First-principles data

When CsCl-type YSb (Pm-3m) is calculated with GGA-PBEsol, the DOS within ~0.2 eV of EF is 0.964 states/eV per atom.

We ran DFT-LDA on 1T-VS2 (P-3m1) and found that its DOS within ~0.2 eV of EF is 0.652 states/eV per atom, its mean carrier speed at the Fermi energy is 3.590 10⁵ m/s, its VRH shear modulus G is 51.91 GPa, its Young's modulus (Voigt–Reuss–Hill average) is 123.9 GPa, its C11 is 225.3 GPa and its C12 is 42.33 GPa.

We ran GGA-PBEsol on Sc5Sb4Se (Immm) (on the lattice of Sc5Sb4S) and found that its DOS within ~0.2 eV of EF is 0.267 states/eV per atom.

When HfCuIn (P-62m) (+1% biaxial strain in the (0001) plane) is calculated with BLYP, the DOS within ~0.2 eV of EF is 0.465 states/eV per atom, the E_strained − E_unstrained is 1.594 meV per atom and the ⟨σ∥⟩ (tension positive) is 1.132 GPa.

When MoFeIr2 (Pmmm) is calculated with AM05 (remark: not the ground state), the DOS within ~0.2 eV of EF is 0.789 states/eV per atom, the mean carrier speed at the Fermi energy is 4.130 10⁵ m/s, the spin polarization near EF is 2.33 % and the largest atomic spin magnetic moment is 2.314 μB.

When WMo (Cmme) is calculated with GGA-PBEsol, the DOS within ~0.2 eV of EF is 0.546 states/eV per atom and the mean carrier speed at the Fermi energy is 7.132 10⁵ m/s.

When CsMnO2 (Fd-3m) is calculated with r2SCAN+rVV10, the DOS within ~0.2 eV of EF is 0.278 states/eV per atom, the spin polarization near EF is 100 % and the largest atomic spin magnetic moment is 3.379 μB.

We ran BEEF-vdW on LaAuIn5 (P4/mmm) and found that its DOS within ~0.2 eV of EF is 0.484 states/eV per atom.

When TiMo2SiN2 (P4mm) is calculated with r²SCAN, the DOS within ~0.2 eV of EF is 0.845 states/eV per atom.

When MnPt4CoNi3 (Imm2) (+1% biaxial strain in the (001) plane) is calculated with HSE, the DOS within ~0.2 eV of EF is 0.417 states/eV per atom, the spin polarization near EF is -13.41 % and the largest atomic spin magnetic moment is 4.130 μB.

We ran MS-B86bl on ScRhCoGe (F-43m) (at 15 GPa) and found that its DOS within ~0.2 eV of EF is 0.285 states/eV per atom, its mean carrier speed at the Fermi energy is 4.989 10⁵ m/s, its spin polarization near EF is 89.22 % and its largest atomic spin magnetic moment is 1.086 μB.

We ran rVV10 on NiCo2Ir2ZnGa2 (P4mm) and found that its DOS within ~0.2 eV of EF is 0.539 states/eV per atom, its spin polarization near EF is -33.49 % and its largest atomic spin magnetic moment is 0.881 μB.

When Sb4GaN4As (I-4m2) is calculated with rev-vdW-DF2 (remark: doubtful), the DOS within ~0.2 eV of EF is 0.369 states/eV per atom.

When Ta2WS2Se4 (P3m1) is calculated with HSE06+D3(BJ), the DOS within ~0.2 eV of EF is 0.342 states/eV per atom.

When La2NiLiSi4 (Amm2) is calculated with GGA-PBEsol, the DOS within ~0.2 eV of EF is 0.288 states/eV per atom.

We ran r²SCAN on RuCuAl (Imma) and found that its DOS within ~0.2 eV of EF is 0.530 states/eV per atom, its spin polarization near EF is -27.92 % and its largest atomic spin magnetic moment is 0.995 μB.

We ran HSE on Mo3Rh4Co (Cmm2) and found that its DOS within ~0.2 eV of EF is 0.770 states/eV per atom.

When VRh (P4/mmm) (+2% uniaxial strain along [100]) is calculated with optB88-vdW, the DOS within ~0.2 eV of EF is 1.163 states/eV per atom, the mean carrier speed at the Fermi energy is 4.156 10⁵ m/s, the E_strained − E_unstrained is 4.751 meV per atom and the uniaxial stress (+ tensile, − compressive) is 5.554 GPa.

When W2Co2NiRh (C2) is calculated with GGA-PBEsol, the DOS within ~0.2 eV of EF is 1.057 states/eV per atom.

When VZnGa2 (I-4m2) is calculated with LDA (VWN), the DOS within ~0.2 eV of EF is 0.510 states/eV per atom and the mean carrier speed at the Fermi energy is 3.559 10⁵ m/s.

We ran HSE on La4PdAg3 (Pmm2) (+0.75% biaxial strain in the (001) plane) and found that its DOS within ~0.2 eV of EF is 0.738 states/eV per atom, its E_strained − E_unstrained is 0.505 meV per atom and its ⟨σ∥⟩ (tension positive) is 0.376 GPa.

When Mo2Ag2CoAl3 (P4mm) is calculated with HISS, the DOS within ~0.2 eV of EF is 0.241 states/eV per atom, the spin polarization near EF is -10.00 % and the largest atomic spin magnetic moment is 2.524 μB.

When YCr2Si2 (I4/mmm) is calculated with r²SCAN, the DOS within ~0.2 eV of EF is 0.401 states/eV per atom and the largest atomic spin magnetic moment is 2.563 μB.

We ran r²SCAN on CaIn2 (P63/mmc) (+4.5% biaxial strain in the (11-20) plane, other dimensions held) and found that its DOS within ~0.2 eV of EF is 0.157 states/eV per atom, its E_strained − E_unstrained is 30.72 meV per atom and its ⟨σ∥⟩ (tension positive) is 3.636 GPa.

When HfTiMoS6 (R3) is calculated with r2SCAN+rVV10, the DOS within ~0.2 eV of EF is 0.316 states/eV per atom, the spin polarization near EF is 97.28 % and the largest atomic spin magnetic moment is 1.401 μB.

When Sn5S2Se2Te (C2/m) (on the lattice of Ge5S2Se2Te) is calculated with GGA-PBEsol, the DOS within ~0.2 eV of EF is 0.151 states/eV per atom.

We ran HSE03 on Co2Pt2Ni3 (C2/m) (+2.4% uniaxial strain along [010], other dimensions held) and found that its DOS within ~0.2 eV of EF is 0.353 states/eV per atom, its spin polarization near EF is -37.88 %, its largest atomic spin magnetic moment is 2.330 μB, its E_strained − E_unstrained is 8.635 meV per atom and its uniaxial stress (+ tensile, − compressive) is 0.837 GPa.

When Eu2PBr (R-3m) (+2% uniaxial strain along [11-20]) is calculated with GGA-PBEsol (remark: doubtful: the average over energy may be far from the value at the Fermi level itself, and can even change the other way), the DOS within ~0.2 eV of EF is 2.629 states/eV per atom.

When Pt4Au3Sn (I4/mmm) is calculated with DFT-LDA, the DOS within ~0.2 eV of EF is 0.380 states/eV per atom.

When MnS2 (R-3m) is calculated with r2SCAN+rVV10, the DOS within ~0.2 eV of EF is 0.098 states/eV per atom, the spin polarization near EF is 53.67 % and the largest atomic spin magnetic moment is 3.100 μB. Experimentally, MnS2 (Pa-3) has an ordered moment of 5 μB (for Mn, 4.2 K).

When SnGeS3 (P-31m) is calculated with HSE, the DOS within ~0.2 eV of EF is 0.314 states/eV per atom.

When Mo2Al3 (I4/mmm) (-1.2% biaxial strain in the (001) plane) is calculated with AM05, the DOS within ~0.2 eV of EF is 0.545 states/eV per atom.